FeIn2SnO6 (space group R-3), spins ferromagnetic / BEEF-vdW / density of states within about 0.4 eV of the Fermi energy: 0.327 states/eV per atom / spin polarisation near the Fermi level: -90.97 % / maximum site-projected spin moment: 3.698 Bohr magnetons
Cs2UO4 (space group Cmmm) / SevenNet-l3i5 (machine-learned potential) / lowest ω_opt(Γ) (< 0 if imaginary): 36.50 cm-1
Ti3Se4 (titanium selenide) (space group C2/m, No. 12) / r²SCAN-L (remark: doubtful) / magnetization M: 0.0 μ_B/atom
Lu2S3 (lutetium sulfide) (space group R-3m, No. 166) / MS1 / orientationally averaged effective hole mass (harmonic average): 0.838 m_e
ScGe2SbTe5 (space group P3m1), at 1 GPa / r²SCAN0 (remark: doubtful) / calculated band gap: 1.1 eV
InSbTe2 (space group P4/mmm, No. 123) / PET-OMAD-S (machine-learned potential) / energy difference ΔE with respect to the R-3m ordered configuration: -4.741 meV/atom
Mo3SSe5 (space group Cm), -0.75% biaxial strain in the (001) plane / rev-vdW-DF2 / orientationally averaged effective hole mass (harmonic average): 0.924 m_e / strain energy per atom: 1.035 meV/atom / mean in-plane normal stress in the tension-positive convention: -0.960 GPa
LuAgS2 (lutetium silver sulfide) (space group I4_1md, No. 109), under an applied pressure of 6 GPa / DFT (r2SCAN) / orientationally averaged effective hole mass (harmonic average): 0.437 m_e
TbLiS2 (space group R-3m) / DFT-PBEsol / magnetization M: 1.5 μ_B/atom
rhombohedral perovskite LaAlO3 / DFT (r2SCAN) / formation energy from the elements: -3.7 eV/atom [experiment: formation enthalpy -1801.6 kJ/mol (perovskite, 298 K)]
intermetallic FeIrNiGa (space group F-43m, No. 216) / TM / magnetization M: 0.9 μ_B/atom
W2GeSi3 (space group Cm, No. 8) / DFT (r2SCAN) / volume: 14 Å3/atom
W2B (space group I4/mcm), at 3 GPa / HISS+SOC / density of states within about 0.2 eV of the Fermi energy: 0.376 states/eV per atom
Y4C3 (space group I-43d), at 3 GPa / GW (G₀W₀@HSE06) / calculated minimum vertical band gap: 0.946 eV
Ag3AuS2 (silver gold sulfide) (space group R32, No. 155) / DFT-PBEsol / effective mass of electrons: 0.41 m_e
Cu2MoSe4 (copper molybdenum selenide) (space group I-42m, No. 121) / rev-vdW-DF2 / volume: 23 Å3/atom